Computed values

formula & symmetry & system & theory & remark & result \\
\hline
Cs$_2$CdSeSO$_6$ & R3m & - & GGA-PBEsol & doubtful & hole effective mass m$_h$* harmonically averaged over directions 6.535 m_0 \\
Sn4S5Se2Te & Cm & - & GGA-PBE & - & unit-cell edge length a 13.10 Å; b-axis lattice constant 7.680 Å; unit cell dimension c 7.642 Å; crystal density 4.786 g/cm^3; avg. NN distance r$_{NN}$ 2.657 Å; conventional-cell β 123.8 deg \\
VScGe$_2$Si$_2$ & Amm2, no. 38 & - & GGA-PBE & - & density of electronic states g(E) within roughly 0.2 eV on either side of the Fermi level 0.311 states/eV per atom \\
HfZr5N6 & C2/m & (100) surface, 20.7 Å film & r²SCAN & doubtful: the k-mesh, or the interpolation on it, may be too coarse & density of electronic states g(E) within roughly 0.2 eV on either side of the Fermi level 0.334 states/eV per atom \\